{"formula": "diamond cubic Si", "sg": "Fd-3m", "case": "Ge substitutional complexed with the C interstitial, charge -1, spin 1/2, about Cs symmetry, nucleus: Si with 4 Si at 2.37 to 2.44 Å, 3.37 Å from the atom with the most spin", "xc": "HSE06", "remark": "the isotropic part lacks core polarization", "principal ²⁹Si hyperfine value (smallest in size) [MHz]": -51.7, "principal ²⁹Si hyperfine value (middle in size) [MHz]": -57.5, "principal ²⁹Si hyperfine value (largest in size) [MHz]": -60.1}
{"formula": "4H-SiC", "sg": "P63mc", "case": "interstitial C, 4H polytype, charge 0, spin 1, about Cs symmetry, nucleus: Si with 4 C at 1.85 to 1.89 Å, 5.33 Å from the atom with the most spin, mean of 4 alike", "xc": "HSE06", "remark": "the isotropic part lacks core polarization", "principal ²⁹Si hyperfine value (smallest in size) [MHz]": -13.2, "principal ²⁹Si hyperfine value (middle in size) [MHz]": -13.3, "principal ²⁹Si hyperfine value (largest in size) [MHz]": -16.0}
{"formula": "β-Si3N4", "sg": "P63/m", "case": "C on Si's site next to P on Si's site, charge 0, spin 1/2, about C1 symmetry, nucleus: Si with 4 N at 1.72 to 1.76 Å, 2.73 Å from the atom with the most spin", "xc": "HSE06", "remark": "the isotropic part lacks core polarization", "principal ²⁹Si hyperfine value (smallest in size) [MHz]": -45.7, "principal ²⁹Si hyperfine value (middle in size) [MHz]": -46.2, "principal ²⁹Si hyperfine value (largest in size) [MHz]": -53.6}